compound  method  remark  reaction energy E_rxn, non-interacting separate adsorbates [eV]
loss of one Cl atom from adsorbed MoO(CH3)Cl to the Mo(110) surface, leaving MoO(CH3)* and Cl*  rev-vdW-DF2  this method puts whole depositions too far uphill  -0.58
the reaction Ru(MeCp)* → Ru* + (MeCp)* on Ru(0001)  rev-vdW-DF2  this method puts whole depositions too far uphill  0.02